Compound & Symmetry & Case & Theory & Result \\
\hline
BNi$_{2}$Pd (001) & Cmcm & d$_{slab}$ = 6.6 Å & r²SCAN & average nearest-neighbor distance 2.075 Å; film thickness measured between the outermost atomic centers 5.555 Å; closest atom–atom distance 1.996 Å \\
GePt$_{8}$ (110) & I4/mmm & d$_{slab}$ = 11.7 Å & r²SCAN & average nearest-neighbor distance 2.667 Å; film thickness measured between the outermost atomic centers 9.593 Å; closest atom–atom distance 2.588 Å \\
CdGaNO (010) & Pca2$_{1}$ & d$_{slab}$ = 13.8 Å & HSE06 & average nearest-neighbor distance 1.979 Å; film thickness measured between the outermost atomic centers 11.76 Å; closest atom–atom distance 1.902 Å \\
Ca$_{4}$MgTe$_{5}$ (11-20) & R-3m & d$_{slab}$ = 8.8 Å & HSE06 & average nearest-neighbor distance 2.985 Å; film thickness measured between the outermost atomic centers 7.060 Å; closest atom–atom distance 2.784 Å \\
AgAuCu$_{2}$Sn$_{2}$ (010) & Cmcm & d$_{slab}$ = 18.9 Å & r²SCAN & average nearest-neighbor distance 2.697 Å; film thickness measured between the outermost atomic centers 16.63 Å; closest atom–atom distance 2.603 Å \\
I$_{2}$O$_{2}$Sr$_{2}$Zn & I4/mmm & 2D form, 1L & HSE06+D3 & average nearest-neighbor distance 2.571 Å; thickness t measured between outermost atomic centres 6.593 Å; unit-cell parameter a 4.118 Å \\
Al$_{2}$NiTa & - & thin film exposing the (110) face, roughly 8 angstroms thick, using the ordered phase's crystallographic axes, outermost aluminum atoms replaced by gallium & PBEsol & average nearest-neighbor distance 2.512 Å; thickness t measured between outermost atomic centres 6.203 Å; distance from a substituent to the closest unsubstituted atom of the slab 2.486 Å \\
CaFeNiSi$_{2}$ (100) & I-4m2 & d$_{slab}$ = 5.8 Å & r²SCAN & average nearest-neighbor distance 2.406 Å; film thickness measured between the outermost atomic centers 4.117 Å; closest atom–atom distance 2.217 Å \\